First-principles data

When Cs$_{4}$KP$_{2}$Rb [P$\bar{6}$2m, no. 189] is calculated with PET-OMat-S (machine-learned potential), the wavenumber of the lowest-lying optical phonon at the Brillouin zone centre (negative if imaginary) is 21.76 cm^-1. We ran r2SCAN on GeIrZn$_{2}$ [P6$_{3}$/mmc, no. 194] and found that its mean density of states in a window of roughly ±0.2 eV centred on E$_{F}$ is 0.180 states/eV per atom. When Mo$_{5}$S$_{6}$ [P$\bar{3}$1c, no. 163] is calculated with OFR2, the E$_{form}$ is -0.58 eV per atom. We ran r2SCAN on CaIn$_{2}$Ir [Cmcm, no. 63] and found that its atomic volume is 22.5 Å³ per atom. We ran HSE06+D3 on AsFO [Cc, no. 9] (under biaxial strain of +3% in the (100) plane) and found that its a is 4.609 angstrom, its lattice parameter b is 10.15 angstrom, its length of lattice vector c is 4.728 angstrom, its calculated density is 3.304 g/cm^3, its average nearest-neighbour interatomic distance is 1.773 angstrom and its d$_{min}$(F–first shell) is 1.778 angstrom. When Na$_{2}$SSe$_{3}$SnZn [Cm, no. 8] is calculated with HSE06, the calculated bandgap energy is 1.37 eV. When TiHfIn [P4/nmm] is calculated with MACE-MPA-0 (machine-learned potential), the compression modulus is 97 GPa. We ran PBEsol on AlInO$_{8}$W$_{2}$ [P$\bar{3}$m1, no. 164] and found that its E$_{form}$ is -2.17 eV per atom.